## A15 PtNb3, uniaxial [110] strain of -2%
PBEsol results
density of states N(E) averaged over approximately EF ± 0.2 eV: 1.186 states/eV per atom
strain energy per atom: 4.742 meV per atom
uniaxial stress (tension positive): -4.391 GPa